With r²SCAN, we obtain for Mn3Co4Ru2Bi3 (space group Imm2) an average distance between Co and its 8 nearest neighbours of 2.682 Å. With r²SCAN, we obtain for V10CoNi (space group C2/m) an average distance between Co and its 8 nearest neighbours of 2.523 Å and an average distance between Ni and its 8 nearest neighbours of 2.534 Å.